Simulation summary

methylated amorphous SiO2 with 2.8 × 10¹⁴ Si-CH3/cm² and 1.4 × 10¹⁴ OH/cm² (SiOCH model), (1,3-cyclohexadiene)(p-cymene)ruthenium adsorbed on a full inhibitor layer of acetic acid (bound by AcOH + OH* → C2H3O2* + H2O; 0.7 per nm²), 1.45 nm² cell; transition-state theory on optB88-vdW//r2SCAN+rVV10 (remark: not checked against measurements; one patch of a glass that a learned potential made; the slab may have a lower form; with estimated vibrations); activation energy for molecular desorption from the Arrhenius equation at 250 °C 0.95 eV; common logarithm of k_des in s⁻¹ for the molecularly adsorbed species leaving intact at 150 °C 7.6; common logarithm of k_des in s⁻¹ for the molecularly adsorbed species leaving intact at 250 °C 9.8; common logarithm of k_des in s⁻¹ for the molecularly adsorbed species leaving intact at 350 °C 11.3